Computed values

formula, symmetry, functional, La 5d orbital occupancy per atom, La 5d-band center vs. E_F (occupied states) [eV], La 4f orbital occupancy per atom, La 4f-band center vs. E_F (occupied states) [eV], V 3d orbital occupancy per atom, V 3d-band center vs. E_F (occupied states) [eV]
LaVSn3, P63/mmc, r2SCAN, 2.1, -2.80, 0.2, -1.29, 4.0, -1.44